When the (010) surface of wolframite-type ScNbO4 (space group P2/c) is calculated with HSE06, as a correction to r2SCAN, the EA (HSE06) is 2.83 eV and the HSE06 depth of the valence band maximum below the vacuum level is 8.03 eV.
When a (010)-oriented monoclinic magnesium tungstate surface is calculated with HSE06, as a correction to r2SCAN+U, the EA (HSE06) is 3.17 eV and the HSE06 depth of the valence band maximum below the vacuum level is 8.03 eV.
We ran HSE06, as a correction to r2SCAN on a (110)-oriented RbCuO surface (space group I4/mmm) and found that its EA (HSE06) is 0.64 eV and its ionisation energy (IE) of the most stable crystal face calculated with HSE06 is 3.38 eV.
When a (101)-oriented TmAgMo2O8 surface (space group P4/nnc) is calculated with HSE06, as a correction to r2SCAN (remark: 4f levels left out), the EA (HSE06) is 4.71 eV and the ionisation energy (IE) of the most stable crystal face calculated with HSE06 is 8.99 eV.
When the (111) surface of BaSrMgTeO6 (space group F-43m) is calculated with HSE06, as a correction to r2SCAN (remark: from the mean of two faces 0.5 eV apart; about 2.2 eV more on a face of like energy), the EA (HSE06) is 0.76 eV and the ionisation energy (IE) of the most stable crystal face calculated with HSE06 is 5.09 eV.
We ran HSE06, as a correction to r2SCAN on a (10-1)-oriented barium metasilicate surface (space group C2/c) and found that its EA (HSE06) is 1.09 eV and its HSE06 depth of the valence band maximum below the vacuum level is 7.37 eV.
We ran HSE06, as a correction to r2SCAN on the (010) surface of Cd2SnO4 (space group Pbam) and found that its EA (HSE06) is 4.86 eV and its HSE06 depth of the valence band maximum below the vacuum level is 6.91 eV.
When the (100) surface of MgSiO3 (space group C2/c) is calculated with HSE06, as a correction to r2SCAN (remark: a learned potential puts a cut that couldn't be used 0.43 J/m² lower; the crystal distorts in a learned potential), the EA (HSE06) is 1.97 eV and the HSE06 depth of the valence band maximum below the vacuum level is 8.08 eV.
We ran HSE06, as a correction to r2SCAN on a (010)-oriented wolframite-type scandium tantalate surface and found that its EA (HSE06) is 2.35 eV and its HSE06 depth of the valence band maximum below the vacuum level is 8.18 eV.
We ran HSE06, as a correction to r2SCAN on a (010)-oriented Mg2ZnTe3 surface (space group Cc) and found that its EA (HSE06) is 3.34 eV and its ionisation energy (IE) of the most stable crystal face calculated with HSE06 is 6.19 eV.
When a (011)-oriented Ho3TaO7 surface (space group C222_1) is calculated with HSE06, as a correction to r2SCAN (remark: 4f levels left out), the EA (HSE06) is 2.18 eV and the HSE06 depth of the valence band maximum below the vacuum level is 7.29 eV.
When a (11-20)-oriented Zn2Ga2O5 surface (space group R3m) is calculated with HSE06, as a correction to r2SCAN, the EA (HSE06) is 4.03 eV and the HSE06 depth of the valence band maximum below the vacuum level is 7.01 eV.
We ran HSE06, as a correction to r2SCAN on a (11-1)-oriented V2O3(SeO4)2 surface (space group C2/c) and found that its EA (HSE06) is 6.33 eV and its HSE06 depth of the valence band maximum below the vacuum level is 10.06 eV.
We ran HSE06, as a correction to r2SCAN on a (001)-oriented HoAgTe2 surface (space group P-42_1m) (remark: 4f levels left out) and found that its EA (HSE06) is 3.73 eV and its ionisation energy (IE) of the most stable crystal face calculated with HSE06 is 5.18 eV.
We ran HSE06, as a correction to r2SCAN on a (001)-oriented Lu2Te4O11 surface (space group C2/c) and found that its EA (HSE06) is 1.42 eV and its HSE06 depth of the valence band maximum below the vacuum level is 6.13 eV.
When the (201) surface of Ca2Ge7O16 (space group P-4b2) is calculated with HSE06, as a correction to r2SCAN (remark: about 1.2 eV more on a face of like energy), the EA (HSE06) is 3.12 eV and the HSE06 depth of the valence band maximum below the vacuum level is 8.18 eV.